Simulation summary

According to r2SCAN, Mo2Re2CN (P-6m2, No. 187) has a formation energy of -0.22 eV per atom.
At the strained cells' levels (r²SCAN, without spin-orbit coupling) level, ZrRuOsSi (P4/nmm) (temperature: 300, bands: hse06, carriers: holes, doping: 19) shows a holes' deformation potential of 5.5 eV.
According to r²SCAN+U+rVV10, CuTeCl5 (P4/n) has a density of 3.48 g/cm³ and an energy above competing phases of 34 meV/atom.
According to r2SCAN, Sr8Ti8N15 (P-4m2, No. 115) has a formation energy of -1.56 eV per atom.